{"formula": "gaseous ZrO", "case": "name: zirconium monoxide", "xc": "ωB97M-V//ωB97X-D3(BJ)", "remark": "a ground state's spin is unsure; spin-contaminated", "EA (adiabatic) [eV]": 1.12}
{"formula": "gaseous Mo(CO)", "case": "name: carbonylmolybdenum", "xc": "PBE0-D3(BJ)//ωB97X-D3(BJ)", "remark": "a ground state's spin is unsure", "EA (adiabatic) [eV]": 0.74}
{"formula": "gaseous Cr(CO)5(SMe2)", "case": "name: pentacarbonyl(dimethyl sulfide)chromium", "xc": "PBE0-D3(BJ)//ωB97X-D3(BJ)", "remark": "not checked against measurements", "EA_ad (anion is a loosely bound fragment complex) [eV]": 1.01, "E(neutral) − E(anion) at the optimised anion geometry (weakly bound fragments) [eV]": 2.65}
{"formula": "gaseous W(CO)5(PH3)", "case": "name: pentacarbonyl(phosphine)tungsten", "xc": "r2SCAN-D4//ωB97X-D3(BJ)", "remark": "not checked against measurements", "EA_ad (anion is a loosely bound fragment complex) [eV]": 0.89, "E(neutral) − E(anion) at the optimised anion geometry (weakly bound fragments) [eV]": 2.31}
{"formula": "gaseous Zn(allyl)2", "case": "name: bis(allyl)zinc", "xc": "ωB97M-V//ωB97X-D3(BJ)", "remark": "not checked against measurements", "EA (adiabatic) [eV]": 0.02, "negative-ion vertical detachment energy [eV]": 0.77}
{"formula": "gaseous PtCl(cod)", "case": "name: chloro(1,5-cyclooctadiene)platinum", "xc": "ωB97M-V//ωB97X-D3(BJ)", "remark": "not checked against measurements", "adiabatic EA with rearrangement of the anion [eV]": 1.77}
{"formula": "gaseous BMe2Ph", "case": "name: dimethyl(phenyl)borane", "xc": "B2GP-PLYP-D3(BJ)//ωB97X-D3(BJ)", "remark": "not checked against measurements; more diffuse functions might bind the anion more", "EA (adiabatic) [eV]": -0.05, "negative-ion vertical detachment energy [eV]": 0.08}
{"formula": "gaseous Mn(hfac)", "case": "name: (hexafluoroacetylacetonato)manganese", "xc": "ωB97M-V//ωB97X-D3(BJ)", "remark": "not checked against measurements; spin-contaminated", "EA (adiabatic) [eV]": 1.91}
{"formula": "gaseous MnCp(CNMe)", "case": "name: (cyclopentadienyl)(methyl isocyanide)manganese", "xc": "ωB97M-V//ωB97X-D3(BJ)", "remark": "not checked against measurements; spin-contaminated", "EA (adiabatic) [eV]": 0.41}
{"formula": "gaseous Cu(acac)(NCMe)", "case": "name: (acetonitrile)(acetylacetonato)copper", "xc": "ωB97M-V//ωB97X-D3(BJ)", "remark": "not checked against measurements; the ion may have a lower form", "adiabatic EA with rearrangement of the anion [eV]": 0.07}
{"formula": "gaseous Ni(CO)3(CNMe)", "case": "name: tricarbonyl(methyl isocyanide)nickel", "xc": "PBE0-D3(BJ)//ωB97X-D3(BJ)", "remark": "not checked against measurements; the double hybrid and the other functionals disagree", "EA_ad (anion is a loosely bound fragment complex) [eV]": 0.37}
{"formula": "gaseous Pt(CO)2(NCMe)", "case": "name: (acetonitrile)dicarbonylplatinum", "xc": "ωB97M-V//ωB97X-D3(BJ)", "remark": "not checked against measurements; the ion may have a lower form", "EA_ad (anion is a loosely bound fragment complex) [eV]": 0.87}